When the complex formed by an O self-interstitial and Zr-site Ge in monoclinic zirconium(IV) oxide (charge +1, spin 1/2, about C1 symmetry, nucleus: O with 1 O at 1.32 Å, 1 Ge at 1.97 Å and 2 Zr at 2.56 to 2.83 Å, part of the defect, 1.32 Å from the atom with the most spin) is calculated with r²SCAN on HSE06 geometries (remark: in a test radical the isotropic part was over 25% off the all-electron value), the ¹⁷O isotropic hyperfine coupling constant is -58.4 MHz and the anisotropic ¹⁷O hyperfine coupling constant b (A∥ = a + 2b) is -77.3 MHz.
When the complex formed by Zr-site Y and Hf-site Al in hafnium zirconate (Pc, monoclinic) (polar orthorhombic phase, Hf and Zr in alternate (001) planes, charge -1, spin 1/2, about C1 symmetry, nucleus: O with 1 Al at 1.93 Å, 1 Hf at 2.37 Å and 1 Y at 2.45 Å, with the most spin) is calculated with PBEsol on HSE06 geometries (remark: this charge is never the stable one), the ¹⁷O isotropic hyperfine coupling constant is -26.4 MHz, the anisotropic ¹⁷O hyperfine coupling constant b (A∥ = a + 2b) is -92.4 MHz, the nuclear quadrupole coupling constant of ¹⁷O is -9.29 MHz and the Voronoi spin population of the atom is 0.617 electrons.
We ran PBEsol on HSE06 geometries on the complex formed by O-site S and Si-site Mg in alpha-quartz silicon(IV) oxide (P3_221, trigonal) (charge -1, spin 1/2, about C1 symmetry, nucleus: O with 2 Si at 1.61 Å, 3.45 Å from the atom with the most spin) and found that its ¹⁷O isotropic hyperfine coupling constant is -2.08 MHz, its anisotropic ¹⁷O hyperfine coupling constant b (A∥ = a + 2b) is -0.77 MHz, its nuclear quadrupole coupling constant of ¹⁷O is -5.17 MHz and its Voronoi spin population of the atom is 0.007 electrons.
We ran r²SCAN on HSE06 geometries on Mg-site vanadium in magnesium monoxide (Fm-3m, cubic) (charge +2, spin 1/2, about D4h symmetry, nucleus: O with 6 Mg at 2.06 to 2.12 Å, 4.68 Å from the atom with the most spin, mean of 8 alike) (remark: in a test radical the isotropic part was over 25% off the all-electron value) and found that its ¹⁷O isotropic hyperfine coupling constant is -0.35 MHz and its anisotropic ¹⁷O hyperfine coupling constant b (A∥ = a + 2b) is -0.20 MHz.
When the complex formed by interstitial Cu and Al-site Mg in α-aluminum(III) oxide (charge +1, spin 1/2, about C1 symmetry, nucleus: O with 3 Al at 1.87 to 2.08 Å, 1 Cu at 1.94 Å and 1 Mg at 2.08 Å, 1.94 Å from the atom with the most spin) is calculated with r²SCAN on HSE06 geometries (remark: in a test radical the isotropic part was over 25% off the all-electron value), the ¹⁷O isotropic hyperfine coupling constant is -38.4 MHz and the anisotropic ¹⁷O hyperfine coupling constant b (A∥ = a + 2b) is -18.0 MHz.
We ran DD-PBE0 on HSE06 geometries on the complex formed by O-site S and Ga-site Li in beta-gallium sesquioxide (C2/m, monoclinic) (charge -1, spin 1/2, on the Ga site with 4 O at a mean 1.84 Å and the O site with 3 Ga at a mean 1.91 Å, about Cs symmetry, nucleus: O with 4 Ga at 1.87 to 2.09 Å, 3.03 Å from the atom with the most spin, mean of 2 alike) (remark: this charge is never the stable one) and found that its ¹⁷O isotropic hyperfine coupling constant is -6.67 MHz, its anisotropic ¹⁷O hyperfine coupling constant b (A∥ = a + 2b) is -3.88 MHz, its nuclear quadrupole coupling constant of ¹⁷O is -2.57 MHz and its Voronoi spin population of the atom is 0.024 electrons.
When the complex formed by O-site N and Ge-site Hf in α-quartz germanium(IV) oxide (P3_121, trigonal) (charge +1, spin 1, about C1 symmetry, nucleus: O with 1 Ge at 1.73 Å and 1 Hf at 1.90 Å, 2.88 Å from the atom with the most spin) is calculated with DD-PBE0 on HSE06 geometries, the ¹⁷O isotropic hyperfine coupling constant is -1.19 MHz, the anisotropic ¹⁷O hyperfine coupling constant b (A∥ = a + 2b) is -1.27 MHz, the nuclear quadrupole coupling constant of ¹⁷O is -4.83 MHz and the Voronoi spin population of the atom is 0.012 electrons.
We ran DD-PBE0 on HSE06 geometries on Sc on Hf's site next to Si on Hf's site in HfO2 (Pca21) (charge -2, spin 1/2, about C1 symmetry, nucleus: O with 3 Hf at 2.08 to 2.14 Å, 2.65 Å from the atom with the most spin) (remark: the electron may be partly the host's own) and found that its ¹⁷O isotropic hyperfine coupling constant is -45.5 MHz, its anisotropic ¹⁷O hyperfine coupling constant b (A∥ = a + 2b) is -4.65 MHz, its nuclear quadrupole coupling constant of ¹⁷O is -1.32 MHz and its Voronoi spin population of the atom is 0.050 electrons.
When the complex formed by Y-site Hf and Y-site Ge in bixbyite yttrium sesquioxide (charge -1, spin 1/2, on the Y site with 6 O at a mean 2.28 Å and the Y site with 6 O at a mean 2.28 Å, about C1 symmetry, nucleus: O with 1 Ge at 1.95 Å and 3 Y at 2.26 to 2.37 Å, 1.95 Å from the atom with the most spin) is calculated with r²SCAN on HSE06 geometries (remark: in a test radical the isotropic part was over 25% off the all-electron value), the ¹⁷O isotropic hyperfine coupling constant is -12.3 MHz and the anisotropic ¹⁷O hyperfine coupling constant b (A∥ = a + 2b) is -6.81 MHz.
When La on Hf's site next to Ti on Hf's site in HfSiO4 (I41/amd) (charge +1, spin 1, about C1 symmetry, nucleus: O with 1 Si at 1.65 Å and 2 Hf at 2.15 to 2.30 Å, 2.23 Å from the atom with the most spin) is calculated with DD-PBE0 on HSE06 geometries, the ¹⁷O isotropic hyperfine coupling constant is -26.8 MHz, the anisotropic ¹⁷O hyperfine coupling constant b (A∥ = a + 2b) is -25.1 MHz, the nuclear quadrupole coupling constant of ¹⁷O is 3.62 MHz and the Voronoi spin population of the atom is 0.295 electrons.
When the complex formed by interstitial F and In-site Hf in bixbyite diindium trioxide (charge +1, spin 1/2, on the In site with 6 O at a mean 2.19 Å, about C1 symmetry, nucleus: O with 1 Hf at 2.12 Å, 2 In at 2.13 to 2.34 Å and 1 F at 2.23 Å, with the most spin) is calculated with DFT-HSE06 (remark: a lower, rearranged state exists), the ¹⁷O isotropic hyperfine coupling constant is -53.9 MHz, the anisotropic ¹⁷O hyperfine coupling constant b (A∥ = a + 2b) is -127 MHz, the nuclear quadrupole coupling constant of ¹⁷O is -12.9 MHz, the quadrupolar asymmetry parameter η_Q is 0.14, the Voronoi spin population of the atom is 0.836 electrons and the integrated s spin density inside the atomic PAW sphere is 0.013 electrons.
We ran DFT-HSE06 on the complex formed by an In vacancy defect and O-site N in indium gallium zinc oxide (P2/m, monoclinic) (Ga and Zn ordered in rows, charge +1, spin 1/2, on the In site with 6 O at a mean 2.19 Å and the O site with 1 Ga and 3 In at a mean 2.15 Å, about C1 symmetry, nucleus: O with 1 N at 1.37 Å and 2 In at 2.21 to 2.26 Å, 1.37 Å from the atom with the most spin) and found that its ¹⁷O isotropic hyperfine coupling constant is -19.8 MHz, its anisotropic ¹⁷O hyperfine coupling constant b (A∥ = a + 2b) is -25.3 MHz, its nuclear quadrupole coupling constant of ¹⁷O is -10.8 MHz, its quadrupolar asymmetry parameter η_Q is 0.28, its Voronoi spin population of the atom is 0.134 electrons and its integrated s spin density inside the atomic PAW sphere is 0.003 electrons.
When Ti-site Pd in tetragonal strontium titanium trioxide (I4/mcm, tetragonal) (charge -1, spin 1/2, about C1 symmetry, nucleus: O with 1 Ti at 1.89 Å, 1 Pd at 2.00 Å and 4 Sr at 2.63 to 2.89 Å, 2.0 Å from the atom with the most spin) is calculated with r²SCAN on HSE06 geometries (remark: some of the distortion may be the host's own; in a test radical the isotropic part was over 25% off the all-electron value), the ¹⁷O isotropic hyperfine coupling constant is -17.4 MHz and the anisotropic ¹⁷O hyperfine coupling constant b (A∥ = a + 2b) is -2.53 MHz.
When Ti-site Ir in rutile titanium(IV) oxide (P4_2/mnm, tetragonal) (charge +1, spin 1, about D2h symmetry, nucleus: O with 3 Ti at 1.94 to 1.98 Å, 4.57 Å from the atom with the most spin, mean of 8 alike) is calculated with r²SCAN on HSE06 geometries (remark: in a test radical the isotropic part was over 25% off the all-electron value), the ¹⁷O isotropic hyperfine coupling constant is -0.37 MHz and the anisotropic ¹⁷O hyperfine coupling constant b (A∥ = a + 2b) is -0.47 MHz.
We ran DFT-HSE06 on the complex formed by As-site S and As-site O in zinc-blende gallium monoarsenide (charge +1, spin 1/2, about Cs symmetry, nucleus: O with 3 Ga at 2.01 Å, part of the defect, 3.01 Å from the atom with the most spin) (remark: this charge is never the stable one) and found that its ¹⁷O isotropic hyperfine coupling constant is -84.7 MHz, its anisotropic ¹⁷O hyperfine coupling constant b (A∥ = a + 2b) is -6.92 MHz, its nuclear quadrupole coupling constant of ¹⁷O is 7.00 MHz, its quadrupolar asymmetry parameter η_Q is 0.01, its Voronoi spin population of the atom is 0.077 electrons and its integrated s spin density inside the atomic PAW sphere is 0.009 electrons.
We ran DFT-HSE06 on Zn-site Mn in wurtzite zinc monoxide (charge 0, spin 5/2, about C3v symmetry, nucleus: O with 3 Zn at 1.96 to 1.97 Å and 1 Mn at 2.04 Å, 2.04 Å from the atom with the most spin) and found that its ¹⁷O isotropic hyperfine coupling constant is -6.63 MHz, its anisotropic ¹⁷O hyperfine coupling constant b (A∥ = a + 2b) is -0.62 MHz, its nuclear quadrupole coupling constant of ¹⁷O is 1.45 MHz, its quadrupolar asymmetry parameter η_Q is 0.00, its Voronoi spin population of the atom is 0.075 electrons and its integrated s spin density inside the atomic PAW sphere is 0.004 electrons.
When Sn-site Mo in rutile tin(IV) oxide (charge 0, spin 1, about C2h symmetry, nucleus: O with 2 Sn at 2.05 to 2.06 Å and 1 Mo at 2.06 Å, 2.06 Å from the atom with the most spin, mean of 2 alike) is calculated with DFT-HSE06, the ¹⁷O isotropic hyperfine coupling constant is 1.15 MHz, the anisotropic ¹⁷O hyperfine coupling constant b (A∥ = a + 2b) is -2.47 MHz, the nuclear quadrupole coupling constant of ¹⁷O is 5.68 MHz, the quadrupolar asymmetry parameter η_Q is 0.40, the Voronoi spin population of the atom is 0.065 electrons and the p-orbital spin population in the atom's PAW sphere is 0.018 electrons.